Calculated properties

1. clean anatase TiO2(101) surface, ordered monolayer of the carboxylic acid C7H5F9O2 (R-COOH → RCOO* + H*, R = 1H,1H,2H,2H-perfluorohexyl, H* on a surface anion), 3.45 molecules per nm², 2 per cell: rev-vdW-DF2 (remark: not checked against measurements) reaction energy per molecule (from the uncoated surface and the gas, negative if favourable) -1.64 eV, reaction energy per area (from the uncoated surface and the gas, negative if favourable) -5.7 eV/nm²
2. adsorbate-free GaN(10-10), ordered monolayer of the carboxylic acid C13H26O2 (R-COOH → RCOO* + H*, R = dodecyl, H* on a surface anion), 2.43 molecules per nm², 2 per cell: rev-vdW-DF2 (remark: not checked against measurements) reaction energy per molecule (from the uncoated surface and the gas, negative if favourable) -4.24 eV, reaction energy per area (from the uncoated surface and the gas, negative if favourable) -10.3 eV/nm²
3. adsorbate-free Ag(111) surface, ordered monolayer of the phosphonic acid C7H9O3P (R-PO(OH)2 → RPO3H* + ½ H2, R = benzyl), 4.63 molecules per nm², 2 per cell: r²SCAN+rVV10 on rev-vdW-DF2 geometries (remark: not checked against measurements) reaction energy per molecule (from the uncoated surface and the gas, negative if favourable) -1.79 eV, work function of the uncoated surface 4.53 eV
4. adsorbate-free Ni(111) surface, ordered monolayer of the phosphonic acid C12H11O3P (R-PO(OH)2 → RPO3H* + ½ H2, R = biphenyl-4-yl), 3.21 molecules per nm², 1 per cell: r²SCAN+rVV10 on rev-vdW-DF2 geometries (remark: not checked against measurements) reaction energy per molecule (from the uncoated surface and the gas, negative if favourable) -2.53 eV, work function of the uncoated surface 5.04 eV
5. clean hexagonal La2O3(0001) slab, ordered monolayer of the phosphonic acid C18H39O3P (R-PO(OH)2 → RPO3H* + H*, R = octadecyl, H* on a surface anion), 4.99 molecules per nm², 2 per cell: BEEF-vdW on rev-vdW-DF2 geometries (remark: not checked against measurements; protons moved, so the layer isn't quite the equation's product; includes a rearrangement of the surface) reaction energy per molecule (from the uncoated surface and the gas, negative if favourable) -2.03 eV
6. adsorbate-free NiAl(110), ordered monolayer of the thiol C12H26S (R-SH → RS* + ½ H2, R = dodecyl), 3.46 molecules per nm², 2 per cell: optB88-vdW on rev-vdW-DF2 geometries (remark: not checked against measurements) reaction energy per molecule (from the uncoated surface and the gas, negative if favourable) -2.50 eV
7. adsorbate-free Pt(111) surface, ordered monolayer of the carboxylic acid C19H38O2 (R-COOH → RCOO* + ½ H2, R = octadecyl), 3.75 molecules per nm², 1 per cell: optB88-vdW on rev-vdW-DF2 geometries (remark: not checked against measurements) reaction energy per molecule (from the uncoated surface and the gas, negative if favourable) -2.32 eV
8. adsorbate-free Ti(0001) surface, ordered monolayer of the phosphonic acid C4H11O3P (R-PO(OH)2 → RPO3H* + ½ H2, R = butyl), 4.49 molecules per nm², 1 per cell: BEEF-vdW on rev-vdW-DF2 geometries (remark: not checked against measurements; r2SCAN+rVV10's magnetism here may be an artefact; without spin, though the layer may be magnetic) reaction energy per molecule (from the uncoated surface and the gas, negative if favourable) -3.61 eV
9. α-quartz SiO2(0001) with 9.7 geminal silanols per nm², ordered monolayer of the aminosilane C10H16F9NSi (O-H* + R-SiMe2(NMe2) → O-SiMe2R* + HNMe2, R = 1H,1H,2H,2H-perfluorohexyl), 3.25 molecules per nm², 2 per cell: optB88-vdW on rev-vdW-DF2 geometries (remark: not checked against measurements) reaction energy per molecule (from the uncoated surface and the gas, negative if favourable) -0.62 eV
10. adsorbate-free Ta(110) surface, ordered monolayer of the phosphonic acid C6H6F9O3P (R-PO(OH)2 → RPO3H* + ½ H2, R = 1H,1H,2H,2H-perfluorohexyl), 3.26 molecules per nm², 1 per cell: BEEF-vdW on rev-vdW-DF2 geometries (remark: not checked against measurements) reaction energy per molecule (from the uncoated surface and the gas, negative if favourable) -3.09 eV, work function of the uncoated surface 4.99 eV
11. uncoated θ-TaN(0001) whose outermost layer is Ta, ordered monolayer of the thiol C12H26S (R-SH → RS* + ½ H2, R = dodecyl), 5.38 molecules per nm², 2 per cell: optB88-vdW on rev-vdW-DF2 geometries (remark: not checked against measurements; the uncoated surface has a lower, rebuilt form) reaction energy per molecule (from the uncoated surface and the gas, negative if favourable) -3.91 eV
12. unpassivated (110) face of rutile-structured GeO2, ordered monolayer of the phosphonic acid C18H39O3P (R-PO(OH)2 → RPO3H* + H*, R = octadecyl, H* on a surface anion), 3.74 molecules per nm², 2 per cell: rev-vdW-DF2 (remark: not checked against measurements; sensitive to the slab's thickness; protons moved, so the layer isn't quite the equation's product) reaction energy per molecule (from the uncoated surface and the gas, negative if favourable) -4.02 eV, reaction energy per area (from the uncoated surface and the gas, negative if favourable) -15.0 eV/nm²